Simulation summary

r2SCAN run on Si substituting for Ru at the Σ7 (321)[-111] symmetric tilt grain boundary in CsCl-type RuAl, one solute atom per 1.00 nm² (remark: not checked against measurements) finished: minimum segregation energy over all sites, relative to a substitutional site in bulk RuAl (negative if bound) = -1.16 eV